At the DFT-PBEsol level, orthorhombic Rb₂PdF₃Cl in Amm2, no. 38 shows a calculated band gap of 1.6 eV.